| Compound | Symmetry | Case | Functional | Remark | Computed electronic band gap [eV] | observed |
|---|---|---|---|---|---|---|
| cubic barium metatitanate | Pm$\bar{3}$m | - | GW (G₀W₀@PBE) | - | 3.10 | band gap 3.41 eV (thermal gap from high-temperature equilibrium conductivity (above 600 C), conductivity minimum vs PO2) |
| Al5P4As | Imm2 | -3% uniaxial strain along [100] | PBE+D3(BJ) | - | 1.09 | - |
| Sc$_{2}$SeTe$_{2}$ | - | sheet | HSE06 hybrid DFT | - | 1.06 | - |
| RuCoPdNi | Pmmm | with the lattice vectors of FeCoPdNi | GGA-PBE | - | 0.00 | - |
| In4GaSb2As3 | R3m | - | LAK | - | 0.00 | - |
| trigonal In4TeSeS2 | P3m1 | - | HSE06 hybrid DFT | - | 0.96 | - |
| Ba$_{2}$HfMnO$_{6}$ | P4/mmm | - | GGA-PBE | not the ground state | 0.00 | - |
| Cd$_{2}$Zn$_{2}$S$_{3}$Se | P3m1 | biaxially strained by +1% in the (0001) plane | B3LYP | - | 2.20 | - |